Calculations on an isolated neutral K–Sr atom pair (different orbitals for different spins, lowest state found) with scalar-relativistic r2SCAN yield an expectation value of S² at a separation of 0.25 Å of 0.77, an expectation value of S² at a separation of 0.3 Å of 0.79, an expectation value of S² at a separation of 0.35 Å of 0.82, an expectation value of S² at a separation of 0.4 Å of 0.75, an expectation value of S² at a separation of 0.45 Å of 0.75 and an expectation value of S² at a separation of 0.5 Å of 0.75.